Calculated properties

| compound | space group | case | theory | remark | result |
|---|---|---|---|---|---|
| InCd$_{2}$AgSe$_{2}$S$_{2}$ | Cm, No. 8 | neutral V$_{Se}$, under selenium-rich conditions | r2SCAN+rVV10 | - | formation enthalpy 1.84 eV |
| TbCoO3 | Pnma | (100) surface | r2SCAN+rVV10 | about 0.3 eV more on a face of like energy; 4f levels left out | electron affinity χ from a semilocal functional 4.77 eV; semilocal IP 5.77 eV |
| Bi3CuNb12O36 | P1 | - | r2SCAN | - | cell volume per atom 12.9 Å3/atom |
| ZnCa$_{2}$As$_{2}$ | Cmc2$_{1}$, No. 36 | (130) slab | r2SCAN | - | IP 3.57 eV |
| TcTi$_{15}$Pb$_{16}$O$_{48}$ | I4mm, No. 107 | - | r2SCAN | - | formation energy per atom -2.47 eV/atom |
| PbCu$_{2}$Y$_{2}$ | Cmmm, No. 65 | - | r2SCAN | - | density 7.79 g/cm3; decomposition energy (negative if stable) 43 meV atom⁻¹; E$_{coh}$ per atom 4.21 eV/atom; D(E$_{F}$) 0.66 per eV per atom |
| HgMgS$_{2}$ | I$\bar{4}$2d, No. 122 | - | r2SCAN | - | incompressibility 59 GPa |
| PtGe$_{15}$Te$_{8}$Se$_{8}$ | P1, No. 1 | - | r2SCAN | - | formation energy per atom -0.07 eV/atom |